We ran DFT (r2SCAN) on NiFe$_2$B (Pnma, orthorhombic) and found that its electrons per atom (filled shells, Fe 3d) is 6.7, its band centre from the Fermi level (filled shells, Fe 3d) is -2.88 eV, its electrons per atom (filled shells, Ni 3d) is 8.8, its band centre from the Fermi level (filled shells, Ni 3d) is -2.42 eV, its electrons per atom (filled shells, B 2p) is 2.9 and its band centre from the Fermi level (filled shells, B 2p) is -4.60 eV.
When Ga$_3$Rh$_4$Ge (P4/mmm, tetragonal) is calculated with DFT (r2SCAN), the electrons per atom (filled shells, Rh 4d) is 8.4, the band centre from the Fermi level (filled shells, Rh 4d) is -3.12 eV, the electrons per atom (filled shells, Ga 4s) is 1.0, the band centre from the Fermi level (filled shells, Ga 4s) is -8.01 eV, the electrons per atom (filled shells, Ga 4p) is 2.0 and the band centre from the Fermi level (filled shells, Ga 4p) is -4.86 eV.
We ran r2SCAN+U on FeLiP$_3$O$_9$ (P2$_1$2$_1$2$_1$, orthorhombic) and found that its electrons per atom (filled shells, Fe 3d) is 6.1, its band centre from the valence band top (filled shells, Fe 3d) is -3.26 eV, its electrons per atom (filled shells, P 3p) is 1.0, its band centre from the valence band top (filled shells, P 3p) is -7.49 eV, its electrons per atom (filled shells, O 2p) is 4.9 and its band centre from the valence band top (filled shells, O 2p) is -5.13 eV.
We ran r2SCAN+U on WO$_5$P (C2/c, monoclinic) and found that its electrons per atom (filled shells, W 5d) is 3.2, its band centre from the valence band top (filled shells, W 5d) is -5.23 eV, its electrons per atom (filled shells, P 3p) is 1.0, its band centre from the valence band top (filled shells, P 3p) is -7.01 eV, its electrons per atom (filled shells, O 2p) is 5.0 and its band centre from the valence band top (filled shells, O 2p) is -4.65 eV.
When Al$_2$Au$_4$MgSc (R-3m, rhombohedral) is calculated with DFT (r2SCAN), the electrons per atom (filled shells, Sc 3d) is 2.0, the band centre from the Fermi level (filled shells, Sc 3d) is -2.66 eV, the electrons per atom (filled shells, Au 5d) is 9.7, the band centre from the Fermi level (filled shells, Au 5d) is -5.41 eV, the electrons per atom (filled shells, Al 3p) is 2.8 and the band centre from the Fermi level (filled shells, Al 3p) is -3.85 eV.
We ran r2SCAN+rVV10 on Rb$_2$Te$_2$ (P-62m, hexagonal) and found that its electrons per atom (filled shells, Rb 4p) is 6.0, its band centre from the valence band top (filled shells, Rb 4p) is -11.15 eV, its electrons per atom (filled shells, Te 5s) is 1.8, its band centre from the valence band top (filled shells, Te 5s) is -10.10 eV, its electrons per atom (filled shells, Te 5p) is 4.8 and its band centre from the valence band top (filled shells, Te 5p) is -1.48 eV.
We ran r2SCAN+rVV10 on Ag3InTiTe4 (P-43m) and found that its electrons per atom (filled shells, Ag 4d) is 9.9, its band centre from the valence band top (filled shells, Ag 4d) is -3.96 eV, its electrons per atom (filled shells, In 5s) is 1.8, its band centre from the valence band top (filled shells, In 5s) is -3.33 eV, its electrons per atom (filled shells, In 5p) is 1.2 and its electrons per atom (filled shells, Ti 3d) is 2.9.
We ran r2SCAN+U on InCo$_2$NaF$_8$ (Cmmm, orthorhombic) and found that its electrons per atom (filled shells, Co 3d) is 7.1, its band centre from the valence band top (filled shells, Co 3d) is -2.13 eV, its electrons per atom (filled shells, In 5s) is 0.4, its band centre from the valence band top (filled shells, In 5s) is -6.73 eV, its electrons per atom (filled shells, In 5p) is 0.5 and its band centre from the valence band top (filled shells, In 5p) is -5.08 eV.
We ran DFT (r2SCAN) on Ga$_3$InPt$_2$ (Pmc2$_1$, orthorhombic) and found that its electrons per atom (filled shells, Pt 5d) is 8.9, its band centre from the Fermi level (filled shells, Pt 5d) is -4.10 eV, its electrons per atom (filled shells, In 5s) is 1.1, its band centre from the Fermi level (filled shells, In 5s) is -6.02 eV, its electrons per atom (filled shells, In 5p) is 1.9 and its band centre from the Fermi level (filled shells, In 5p) is -4.46 eV.
We ran DFT (r2SCAN) on Zn$_3$Ba (P6$_3$/mmc, hexagonal) and found that its electrons per atom (filled shells, Ba 5p) is 6.0, its band centre from the Fermi level (filled shells, Ba 5p) is -13.88 eV, its electrons per atom (filled shells, Zn 3d) is 10 and its band centre from the Fermi level (filled shells, Zn 3d) is -7.33 eV.
We ran DFT (r2SCAN) on NpThNa$_2$N$_4$ (P2/m, monoclinic) and found that its electrons per atom (filled shells, Th 6d) is 1.8, its band centre from the valence band top (filled shells, Th 6d) is -2.68 eV, its electrons per atom (filled shells, Th 5f) is 0.7, its band centre from the valence band top (filled shells, Th 5f) is -1.60 eV, its electrons per atom (filled shells, Np 6d) is 1.9 and its band centre from the valence band top (filled shells, Np 6d) is -2.83 eV.
We ran DFT (r2SCAN) on Fe2Rh3Pt3 (Pmmm) and found that its electrons per atom (filled shells, Fe 3d) is 6.4, its band centre from the Fermi level (filled shells, Fe 3d) is -3.87 eV, its electrons per atom (filled shells, Rh 4d) is 8.3, its band centre from the Fermi level (filled shells, Rh 4d) is -2.76 eV, its electrons per atom (filled shells, Pt 5d) is 8.9 and its band centre from the Fermi level (filled shells, Pt 5d) is -3.86 eV.
We ran DFT (r2SCAN) on PtCoMoV (Pmmm, orthorhombic) and found that its electrons per atom (filled shells, Pt 5d) is 8.8 and its band centre from the Fermi level (filled shells, Pt 5d) is -4.55 eV.
We ran DFT (r2SCAN) on RbGaSe$_2$O$_8$ (C2/m, monoclinic) and found that its electrons per atom (filled shells, Se 4p) is 1.4, its band centre from the valence band top (filled shells, Se 4p) is -5.34 eV, its electrons per atom (filled shells, O 2p) is 4.9 and its band centre from the valence band top (filled shells, O 2p) is -2.21 eV.
When Zn$_2$Ni$_3$Zr (P-3m1, trigonal) is calculated with DFT (r2SCAN), the electrons per atom (filled shells, Zr 4d) is 3.5, the band centre from the Fermi level (filled shells, Zr 4d) is -2.82 eV, the electrons per atom (filled shells, Ni 3d) is 8.9, the band centre from the Fermi level (filled shells, Ni 3d) is -2.02 eV, the electrons per atom (filled shells, Zn 3d) is 10 and the band centre from the Fermi level (filled shells, Zn 3d) is -7.30 eV.
We ran r2SCAN+rVV10 on C$_{20}$H$_{20}$Cl$_2$N$_4$PtS$_4$ (P-1, triclinic) and found that its electrons per atom (filled shells, N 2p) is 3.2, its band centre from the valence band top (filled shells, N 2p) is -7.06 eV, its electrons per atom (filled shells, H 1s) is 0.6, its band centre from the valence band top (filled shells, H 1s) is -6.72 eV, its electrons per atom (filled shells, Pt 5d) is 8.8 and its band centre from the valence band top (filled shells, Pt 5d) is -2.32 eV.
We ran DFT (r2SCAN) on SnAuMg$_4$ (Pnma, orthorhombic) and found that its electrons per atom (filled shells, Au 5d) is 9.8, its band centre from the Fermi level (filled shells, Au 5d) is -5.29 eV, its electrons per atom (filled shells, Sn 5s) is 1.8, its band centre from the Fermi level (filled shells, Sn 5s) is -7.42 eV, its electrons per atom (filled shells, Sn 5p) is 4.0 and its band centre from the Fermi level (filled shells, Sn 5p) is -2.63 eV.
We ran r2SCAN+rVV10 on Rb2BaGeBr6 (P21/c) and found that its electrons per atom (filled shells, Ge 4p) is 1.6, its electrons per atom (filled shells, Br 4p) is 5.6 and its band centre from the valence band top (filled shells, Br 4p) is -1.70 eV.
We ran DFT (r2SCAN) on Pd$_3$LaSi (P4mm, tetragonal) and found that its electrons per atom (filled shells, La 5d) is 1.9, its band centre from the Fermi level (filled shells, La 5d) is -2.95 eV, its electrons per atom (filled shells, La 4f) is 0.2, its band centre from the Fermi level (filled shells, La 4f) is -2.41 eV, its electrons per atom (filled shells, Pd 4d) is 9.3 and its band centre from the Fermi level (filled shells, Pd 4d) is -3.53 eV.
When Fe$_2$As$_3$P (Pm, monoclinic) is calculated with DFT (r2SCAN), the electrons per atom (filled shells, Fe 3d) is 7.0, the band centre from the valence band top (filled shells, Fe 3d) is -1.49 eV, the electrons per atom (filled shells, As 4s) is 1.7, the band centre from the valence band top (filled shells, As 4s) is -10.88 eV, the electrons per atom (filled shells, As 4p) is 3.4 and the band centre from the valence band top (filled shells, As 4p) is -3.57 eV.
When PuNpY$_2$O$_8$ (P-1, triclinic) is calculated with r2SCAN+U, the electrons per atom (filled shells, Pu 6d) is 1.4, the band centre from the valence band top (filled shells, Pu 6d) is -3.92 eV, the electrons per atom (filled shells, Pu 5f) is 4.7, the band centre from the valence band top (filled shells, Pu 5f) is -1.93 eV, the electrons per atom (filled shells, O 2p) is 4.7 and the band centre from the valence band top (filled shells, O 2p) is -2.77 eV.
We ran r2SCAN+rVV10 on CsC6HO4Cl2·2H2O (P21/c) and found that its electrons per atom (filled shells, O 2p) is 4.7, its band centre from the valence band top (filled shells, O 2p) is -4.38 eV, its electrons per atom (filled shells, Cl 3p) is 5.1 and its band centre from the valence band top (filled shells, Cl 3p) is -3.66 eV.
When Ti2Ni4GaAl (P-3m1) is calculated with DFT (r2SCAN), the electrons per atom (filled shells, Ti 3d) is 2.8, the band centre from the Fermi level (filled shells, Ti 3d) is -1.98 eV, the electrons per atom (filled shells, Ni 3d) is 8.8, the band centre from the Fermi level (filled shells, Ni 3d) is -2.19 eV, the electrons per atom (filled shells, Ga 4s) is 1.3 and the band centre from the Fermi level (filled shells, Ga 4s) is -7.24 eV.
When Pd$_4$Mg$_4$Y$_3$ (Immm, orthorhombic) is calculated with DFT (r2SCAN), the electrons per atom (filled shells, Y 4d) is 2.1, the band centre from the Fermi level (filled shells, Y 4d) is -2.16 eV, the electrons per atom (filled shells, Pd 4d) is 9.5 and the band centre from the Fermi level (filled shells, Pd 4d) is -3.39 eV.
We ran DFT (r2SCAN) on MgO (P63/mmc) and found that its electrons per atom (filled shells, O 2p) is 5.5 and its band centre from the valence band top (filled shells, O 2p) is -1.88 eV.
When C$_7$H$_{10}$N$_6$O$_8$ (C2/c, monoclinic) is calculated with r2SCAN+rVV10, the electrons per atom (filled shells, C 2p) is 1.8, the band centre from the valence band top (filled shells, C 2p) is -6.41 eV, the electrons per atom (filled shells, H 1s) is 0.5, the band centre from the valence band top (filled shells, H 1s) is -7.70 eV, the electrons per atom (filled shells, O 2p) is 4.7 and the band centre from the valence band top (filled shells, O 2p) is -3.40 eV.
When Ba2Ag4SnBi3 (P-4m2) is calculated with r2SCAN+rVV10, the electrons per atom (filled shells, Sn 5p) is 3.0, the band centre from the Fermi level (filled shells, Sn 5p) is -2.43 eV, the electrons per atom (filled shells, Bi 6s) is 1.8, the band centre from the Fermi level (filled shells, Bi 6s) is -11.01 eV, the electrons per atom (filled shells, Bi 6p) is 4.1 and the band centre from the Fermi level (filled shells, Bi 6p) is -2.45 eV.
When YbCa$_2$Sb$_2$ (P-3m1, trigonal) is calculated with r2SCAN+rVV10, the electrons per atom (filled shells, Yb 5d) is 1.6, the electrons per atom (filled shells, Yb 4f) is 13.9, the band centre from the valence band top (filled shells, Yb 4f) is -0.17 eV, the electrons per atom (filled shells, Sb 5s) is 1.6, the band centre from the valence band top (filled shells, Sb 5s) is -9.50 eV and the electrons per atom (filled shells, Sb 5p) is 4.6.
We ran DFT (r2SCAN) on Pd$_2$Ni$_2$Ti$_3$As$_4$ (Pm, monoclinic) and found that its electrons per atom (filled shells, As 4s) is 1.6, its band centre from the Fermi level (filled shells, As 4s) is -12.25 eV, its electrons per atom (filled shells, As 4p) is 3.8 and its band centre from the Fermi level (filled shells, As 4p) is -4.37 eV.
We ran DFT (r2SCAN) on Zn4In (Cmcm) and found that its electrons per atom (filled shells, Zn 3d) is 10, its band centre from the Fermi level (filled shells, Zn 3d) is -7.83 eV, its electrons per atom (filled shells, In 5s) is 1.5, its band centre from the Fermi level (filled shells, In 5s) is -5.63 eV, its electrons per atom (filled shells, In 5p) is 2.9 and its band centre from the Fermi level (filled shells, In 5p) is -3.98 eV.
When C$_{26}$H$_{22}$N$_4$O$_6$ (P-1, triclinic) is calculated with r2SCAN+rVV10, the electrons per atom (filled shells, N 2p) is 3.4 and the band centre from the valence band top (filled shells, N 2p) is -4.88 eV.
We ran r2SCAN+rVV10 on Tb₇RhI₁₂ (R-3, rhombohedral) and found that its electrons per atom (filled shells, Tb 5d) is 2.0, its electrons per atom (filled shells, Rh 4d) is 8.0, its band centre from the valence band top (filled shells, Rh 4d) is -2.98 eV, its electrons per atom (filled shells, I 5p) is 5.3 and its band centre from the valence band top (filled shells, I 5p) is -4.46 eV.